DFT results

When hexagonal lanthanum gallium zinc germanide La₂GaZn₂Ge in P6̄m2 is calculated with DFT (PBEsol), the resistivity times mean free path, ρλ (in the basal plane) is 11.62 10⁻¹⁶ Ω m², the resistivity times mean free path, ρλ (along c) is 30.19 10⁻¹⁶ Ω m², the Poisson's ratio (Hill average) is 0.257, the longitudinal speed of sound in a polycrystal is 4.311 km/s, the transverse speed of sound in a polycrystal is 2.467 km/s and the elastic Debye temperature is 288.6 K.
When rhombohedral HInSe₂ in R3m is calculated with PBEsol+D3(BJ) (remark: doubtful), the formation energy is -0.29 eV/atom.
We ran DFT (PBEsol) on K4CdBi2 in R-3m and found that its formation energy is -0.34 eV/atom.
We ran BEEF-vdW on trigonal lutetium manganese oxide LuMn₂O₆ in P3̄1m and found that its calculated band gap is 0.00 eV.
We ran r²SCAN+SOC on cubic titanium oxide Ti₄O in Pm3̄m (at the lattice parameters of Zr₄O) and found that its density of states within about 0.2 eV of the Fermi level is 0.874 states/eV per atom.
We ran HSEsol on cubic W₃Ti intermetallic in Pm3̄n and found that its density of states within about 0.2 eV of the Fermi level is 0.648 states/eV per atom.
We ran HSE06 hybrid DFT on trigonal Hg₄SiGe₃Te₄ in P3m1 (-0.75% equibiaxial strain in (0001)) and found that its volume is 28.8 Å³/atom.
We ran SCAN+rVV10 on LHO pyrochlore and found that its volume is 13.9 Å³/atom.
When cubic YK₂O₆I in Fm3̄m is calculated with DFT-LDA, the mean electron effective mass is 0.50 m_e.
We ran DFT-LDA on rhombohedral Sn₂Si₃C₄Ge in R3m (pressurized to 4.5 GPa) and found that its density of states within about 0.2 eV of the Fermi level is 0.118 states/eV per atom.
We ran HSE06 hybrid DFT on tetragonal AgNa₂AsS₄ in I4̄ and found that its formation energy is -0.61 eV/atom.
We ran DFT (PBEsol) on tetragonal Zr₈AlIn intermetallic in P4/m and found that its lowest optical phonon at the zone centre (negative if imaginary) is 88.46 cm⁻¹.